DFT results

formula & space group & functional & result \\
\hline
CsAgSnBr6 & P312 & r²SCAN+rVV10 & average net Bader charge per Cs atom 0.88 e; average net Bader charge per Ag atom 0.54 e; average net Bader charge per Sn atom 1.81 e; average net Bader charge per Br atom -0.54 e \\
TaAuAl & P4/nmm, #129 & r2SCAN & average net Bader charge per Ta atom 0.07 e; average net Bader charge per Au atom -1.37 e; average net Bader charge per Al atom 1.30 e \\
Sc2Fe3Si & P63/mmc & r2SCAN & average net Bader charge per Sc atom 1.46 e; average net Bader charge per Fe atom -0.62 e; average net Bader charge per Si atom -1.06 e \\
Sr$_4$PaNp$_3$N$_8$ & R-3m, #166 & r2SCAN & average net Bader charge per Sr atom 1.41 e; average net Bader charge per Pa atom 2.42 e; average net Bader charge per Np atom 1.99 e; average net Bader charge per N atom -1.76 e \\
K$_3$AcAs$_2$S$_8$ & C2/c, #15 & r²SCAN+rVV10 & average net Bader charge per K atom 0.85 e; average net Bader charge per Ac atom 2.10 e; average net Bader charge per As atom 1.19 e; average net Bader charge per S atom -0.88 e \\
Rh$_2$NiSi & Fm-3m, #225 & r2SCAN & average net Bader charge per Rh atom -0.54 e; average net Bader charge per Ni atom 0.31 e; average net Bader charge per Si atom 0.77 e \\
KEu2I5 & P21/c & r²SCAN+rVV10 & average net Bader charge per K atom 0.85 e; average net Bader charge per Eu atom 1.48 e; average net Bader charge per I atom -0.76 e \\
HfAuZn$_3$ & Pnma, #62 & r2SCAN & average net Bader charge per Hf atom 1.07 e; average net Bader charge per Au atom -1.06 e; average net Bader charge per Zn atom 0.00 e \\